Calculated properties

With r2SCAN+rVV10, we obtain for EtSH adsorbed on α-cristobalite SiO2(101) with 4.9 F per nm² (coverage 0.61 per nm², intact) a Bader charge on the adsorbate (net, positive for electron loss) of 0.04 e and a ΔE$_{vac}$ on adsorption of -0.26 eV. With rev-vdW-DF2, we obtain for the SiI$_{3}$ adsorbate on (021)-oriented C49 TiSi$_{2}$ terminated by its Si plane (lattice constants a < c < b) (remark: the surface itself rearranges; an adsorbate has partly split; some starts fell apart, so it may be short-lived) a Bader charge on the adsorbate (net) of -0.61 e, a work function shift on adsorption at 1 adsorbate per 1.36 nm² of 0.06 eV and a maximum harmonic vibrational wavenumber of the adsorbate of 281 cm⁻¹. With rev-vdW-DF2, we obtain for atomic N adsorbed on Rh(111) precovered with 9.9 O per nm² (1.01 nm² cell) (remark: the layer rearranges into a higher form than its reference, and a lower one may exist; the search may have missed a lower arrangement of the layer) a Bader charge on the adsorbate (net) of -0.62 e, an adsorption-induced work function change of -0.03 eV and a maximum harmonic vibrational wavenumber of the adsorbate of 554 cm⁻¹. With rev-vdW-DF2, we obtain for BHN(C(CH$_{3}$)(NCH$_{3}$))(CH$_{3}$) on Ru(0001) a Bader charge on the adsorbate (net) of -0.49 e, a work function shift on adsorption at 1 adsorbate per 1.02 nm² of -1.21 eV and a maximum harmonic vibrational wavenumber of the adsorbate of 3031 cm⁻¹. Calculations on adsorbed SiH$_{2}$F on Si-terminated TaSi$_{2}$(10-12) with rev-vdW-DF2 yield a Bader charge on the adsorbate (net) of -0.30 e, a work function shift on adsorption at 1 adsorbate per 1.53 nm² of -0.03 eV and a maximum harmonic vibrational wavenumber of the adsorbate of 2176 cm⁻¹. Calculations on NF3 adsorbed on a free monolayer of h-BN (coverage 0.74 per nm², intact) with r2SCAN+rVV10 yield a Bader charge on the adsorbate (net, positive for electron loss) of -0.02 e and a ΔE$_{vac}$ on adsorption of -0.08 eV. With r2SCAN+rVV10, we obtain for SiH$_{4}$ on mixed Cl/NH-terminated β-Si$_{3}$N$_{4}$(0001), 6.0 Cl and 6.0 NH per nm² (adsorbed without dissociation, 0.67/nm²) a Bader charge on the adsorbate (net, positive for electron loss) of 0.01 e and a ΔE$_{vac}$ on adsorption of -0.01 eV. With rev-vdW-DF2, we obtain for PO/Ir(111) a Bader charge on the adsorbate (net) of 0.12 e, a work function shift on adsorption at 1 adsorbate per 1.03 nm² of 0.60 eV and a maximum harmonic vibrational wavenumber of the adsorbate of 1213 cm⁻¹. Calculations on H$_{2}$ adsorbed on Al-terminated RuAl(100) precovered with 14.9 F per nm² (surface cell area 1.07 nm²) with rev-vdW-DF2 (remark: the surface itself rearranges) yield a Bader charge on the adsorbate (net) of 0.01 e, an adsorption-induced work function change of -0.05 eV and a maximum harmonic vibrational wavenumber of the adsorbate of 4288 cm⁻¹. With r2SCAN+rVV10, we obtain for benzene adsorbed on bare Mo(110) (adsorbed without dissociation, 0.89/nm²) a Bader charge on the adsorbate (net, positive for electron loss) of -0.97 e and a work function change upon adsorption of -0.73 eV. With r2SCAN+rVV10, we obtain for SiH$_{2}$ on bare CoSi$_{2}$(111) terminated by a Si-Co-Si trilayer (adsorbed without dissociation, 0.91/nm²) a Bader charge on the adsorbate (net, positive for electron loss) of 0.20 e and a work function change upon adsorption of -0.21 eV. Calculations on HCl on chlorine-terminated monoclinic HfO$_{2}$(-111) with terminal and bridging Cl densities of 2.3 and 6.9 per nm² (adsorbed without dissociation, 0.76/nm²) with r2SCAN+rVV10 yield a Bader charge on the adsorbate (net, positive for electron loss) of -0.02 e and a ΔE$_{vac}$ on adsorption of 0.20 eV.